DFT results

- SbOF3 (P42/mnm): r2SCAN+D4 cell volume per atom 13.3 Å3/atom
- CdSiAs2 (#33): r2SCAN+rVV10 cell volume per atom 23.7 Å3/atom
- K2Ta3O4F9 (#187): DFT (r2SCAN) cell volume per atom 14.8 Å3/atom
- Lu2PtH2Se (#160): r2SCAN+D3 cell volume per atom 15.5 Å3/atom